DFT-r2SCAN run on amorphous phase of In-Ga-Zn-O with 3:1:2 cation stoichiometry, Zn atom (bonded to 5 O; to 4 O without the defect; 3.56 Å from the defect) at an O vacancy holding two H (charge 0; as two H on metals; the missing O was bonded to 1 In, 1 Ga and 2 Zn; nearest metals Zn at 1.9 Å, Ga at 1.9 Å, Zn at 2.2 Å, In at 2.8 Å and Ga at 3.4 Å) (remark: such values missed their lab check; a learned potential made the glass; the sign means little, as η is near 1) finished: quadrupole coupling C_Q of ⁶⁷Zn = -16.7 MHz, field-gradient asymmetry η = 0.96
LAK on r²SCAN geometries run on a-InGaZnO4, Zn atom (bonded to 4 O at 1.89 to 1.95 Å), defect-free, quenched sample 1 (remark: such values missed their lab check; a learned potential made the glass) finished: quadrupole coupling C_Q of ⁶⁷Zn = -11.9 MHz
LAK on r²SCAN geometries run on a-Ga-Zn-O (cation ratio Ga:Zn = 1:5), Zn atom (bonded to 4 O at 1.93 to 2.04 Å) (the higher in coupling of 2 such), defect-free, quenched sample 2 (remark: such values missed their lab check; a learned potential made the glass) finished: quadrupole coupling C_Q of ⁶⁷Zn = 23.0 MHz
DFT-r2SCAN run on a-In-Zn-O (cation ratio In:Zn = 1:3), Zn atom (bonded to 4 O; 3.77 Å from the defect) at an O vacancy (charge 0; the missing O was bonded to 2 In and 1 Zn; nearest metals Zn at 1.6 Å, In at 1.9 Å, In at 2.3 Å, Zn at 2.7 Å and Zn at 3.1 Å) (remark: such values missed their lab check; a learned potential made the glass; it may ionize in a larger cell) finished: quadrupole coupling C_Q of ⁶⁷Zn = 10.0 MHz, field-gradient asymmetry η = 0.77